Computed values

Compound  Symmetry  Theory  G_VRH [GPa]  VRH Young's modulus [GPa]  Elastic stiffness coefficient c11 [GPa]  Elastic stiffness coefficient c12 [GPa]  Elastic stiffness coefficient c13 [GPa]  Elastic stiffness coefficient c33 [GPa]
Cd3STe2  P3m1  PET-OMAD-S (machine-learned potential)  13.75  37.37  62.10  36.16  31.85  75.69